compound; space group; theory; result
C10H6F3LiN6; P-1; r²SCAN+rVV10; conduction-band effective mass 26.00 mₑ
BiSr4P2; I-42d; r²SCAN+rVV10; "imaginary part of the dielectric constant due to interband transitions at 0.5 eV 23; imaginary part of the dielectric constant due to interband transitions at 0.75 eV 8.6; imaginary part of the dielectric constant due to interband transitions at 1 eV 7.1; imaginary part of the dielectric constant due to interband transitions at 1.25 eV 3.3; imaginary part of the dielectric constant due to interband transitions at 1.5 eV 1.5; imaginary part of the dielectric constant due to interband transitions at 2 eV 0.19"
AuMnSrP; P4/nmm; r2SCAN; "elastic modulus c11 116 GPa; elastic modulus c12 35.3 GPa; elastic modulus c13 34.3 GPa; elastic modulus c33 86.4 GPa; elastic modulus c44 23.0 GPa; elastic modulus c66 40.5 GPa"
Be2Cm2GeO7; P-421m; r2SCAN; "hull distance 0.0 meV per atom; atomization energy per atom 6.24 eV per atom; calculated density 8.32 g/cm^3; M_tot 0.00 μB per formula unit; spin-orbit-corrected formation energy per atom -2.984 eV per atom"
Ru6PdP4; P-6m2; HSE06; calculated E_gap 0.0 eV
Zn8Mg3La3; Immm; r2SCAN; "lightness in the CIE L*a*b* color space 83; CIE a* 1; colour coordinate b* -1; C* (CIELAB color) 2"
CaGa2Te4; I422; r²SCAN+rVV10; "B/G ratio 1.86; P-wave velocity VP 3.20 km/s; transverse speed of sound 1.79 km/s; mean sound velocity vm 2.00 km/s; T_Debye 189 K; minimum lattice thermal conductivity 0.38 W/(m·K)"
TiRhPtAu; I-4m2; r2SCAN; "σ_abs/V for a small spherical nanoparticle in water at λ = 400–700 nm 6.9 μm²/μm³; σ_abs/V for a small spherical nanoparticle in water at λ = 700–1350 nm 3.6 μm²/μm³"